| compound | case | theory | remark | result |
|---|---|---|---|---|
| 6-atom Pt cluster on TiN(111) capped by 1 ML O occupying the N sites of the following layer | most stable cluster geometry obtained, surface reaction not included | RPBE | the same calculation in r2SCAN+rVV10 missed its lab check; a larger cell may hold a lower, longer shape; rests on an intact structure that is metastable against reacting with the surface; an idealized termination | formation energy per atom relative to the bulk metal 1.69 eV; cohesive energy per atom of the adsorbed cluster, including its bonding to the surface, vs. free atoms (positive = bound) 3.14 eV; E_frag (4 + 2 atoms, fragments adsorbed) 3.83 eV; E_frag (3 + 3 atoms, fragments adsorbed) 3.28 eV |
| monoclinic Ga2O3 | oxygen–oxygen complex (O_{i}–O_{i}), charge -2, atom: O with 4 Ga at 1.92 to 2.19 Å and 1 O at 2.25 Å, 2.3 Å from the defect | r2SCAN | - | ground-state q_Bader(O) -1.30 e; O Bader charge variation ΔQ with respect to the perfect lattice 0.01 e |